First-principles data

[ωB97X-D3(BJ)] gas-phase ligand-exchange intermediate (reactants ScCl3 + In(CH3)3, products Sc(CH3)Cl2 + In(CH3)2Cl), singlet state, after bond formation but before bond cleavage: In–Cl distance (bond formed in the reaction) = 2.63 Å, indium-chlorine bond order from Mayer analysis for the bond that the reaction forms = 0.31
[ωB97X-D3(BJ)] gas-phase reaction between InCl3 and GeH2 yielding the insertion product In(GeH2Cl)Cl2: In···Cl separation in the product after cleavage of this bond = 3.68 Å, Mayer bond order of the broken In-Cl bond in the product = 0.06, new In–Ge bond length in the product = 2.55 Å, MBO of the newly formed In–Ge bond in the product = 0.88, new Ge–Cl bond length in the product = 2.16 Å, MBO of the newly formed Ge–Cl bond in the product = 1.00